| crystal | system | theory | remark | charge state stable throughout the band gap of Si₀.₇₅Ge₀.₂₅ [e] |
|---|---|---|---|---|
| V_O defect in the vicinity of the interface between HfO₂/SiO₂ and Si₀.₇₅Ge₀.₂₅(001) coherently strained to Si | located 2.8 Å into the amorphous SiO₂ film from interface 1, the upper (001) Si₀.₇₅Ge₀.₂₅ surface, bonded to 2 Si atoms | r2SCAN | one site in one model; shallow levels aren't counted | 0.00 |